crystal	space group	theory	bulk modulus B [GPa]	observed
Li2Mn4GaGe	P4/mmm	r2SCAN meta-GGA	71	-
ZrSeS	P2_1/m	r²SCAN+rVV10	34	-
Y2Cu2O5	Pbam	r²SCAN+U	149	-
2H-tungsten(IV) selenide	-	r²SCAN+rVV10	52	bulk modulus = 72 GPa
Ni4Ge3Si	P2_1/m	r2SCAN meta-GGA	156	-
KNaPdTe2	Cmc2_1	r²SCAN+rVV10	28	-
YCoAl4	Pmma	r2SCAN meta-GGA	104	-
ScSiCN	P63mc	r2SCAN meta-GGA	194	-
Fe9Ti3O16	P1	r²SCAN+U	177	-
BiWO4	Pna2_1	r²SCAN+U	99	-
Ti5Mn4	P-31m	DFT (PBEsol)	185	-
Li2C2O4·8H2O	P-1	r2SCAN meta-GGA	22	-